LAK on r²SCAN geometries predicts that an O atom (bonded to 1 In, 1 Ga and 2 Zn at 1.84 to 2.46 Å) in melt-quenched amorphous InGaZnO₄ (quench rate 270 K/ps) (defect-free, quenched sample 2) (remark: such values missed their lab check; a learned potential made the glass) has a ¹⁷O quadrupole coupling constant (C_Q) of 2.72 MHz.